Computed values

When the band of the Hf-Cl stretch of Cl bonded to Hf (2 modes per cell) at the reacting site after the step O-H* + HfCl4 → O-HfCl3* + HCl on Si(100)-(2×1):H,OH (one of each per dimer, OH at the same end of every dimer in a row) (1.2 nm² per periodic cell) is calculated with r2SCAN+rVV10 (remark: the product may have lower forms), the harmonic wavenumber of the band's lowest mode is 353 cm-1, the harmonic wavenumber of the band's highest mode is 372 cm-1, the harmonic wavenumber (as seen by a field normal to the surface) is 372 cm-1 and the harmonic wavenumber (as seen by a field parallel to the surface) is 363 cm-1.
We ran r2SCAN+rVV10 on the band of the rock of CH3 bonded to C (the 2nd highest in wavenumber of 4 such; 3 modes per cell) at the reacting site after the step N-H* + Hf(NEtMe)4 → N-Hf(NEtMe)3* + HNEtMe on (101) facet of SiO<sub>2</sub> (α-cristobalite) terminated by NH<sub>2</sub> at an areal density of 4.9 nm⁻² (1.6 nm² per periodic cell) (remark: such values missed their lab check in r2SCAN+rVV10; one of several forms of this termination; the product may have lower forms) and found that its harmonic wavenumber of the band's lowest mode is 1059 cm-1, its harmonic wavenumber of the band's highest mode is 1084 cm-1, its harmonic wavenumber (as seen by a field normal to the surface) is 1061 cm-1 and its harmonic wavenumber (as seen by a field parallel to the surface) is 1074 cm-1.
When the band of the rock of CH3 bonded to N (mixed with the rock of CH3 bonded to C; the 3rd highest in wavenumber of 3 such; 3 modes per cell) at the reacting site after the step Hf(NEtMe)4 → Hf(NEtMe)3* + NEtMe* on clean β-Si<sub>3</sub>N<sub>4</sub>(0001) surface (1.5 nm² per periodic cell) is calculated with r2SCAN+rVV10 (remark: such values missed their lab check in r2SCAN+rVV10; the product may have lower forms), the harmonic wavenumber of the band's lowest mode is 1066 cm-1 and the harmonic wavenumber of the band's highest mode is 1095 cm-1.